Simulation summary

In2AlP3 in P3m1, trigonal, +2% biaxial strain in the (11-20) plane by PBE (remark: doubtful) → ε(0) 13.7
Al5P4Sb in Imm2 by GFN1-xTB (tight binding) → B0 71 GPa